- Ni₄Mn₃Fe₂Si₃O₁₆ (R3m): DFT-HSE06 calculated smallest direct band-gap energy Eg,dir 2.04 eV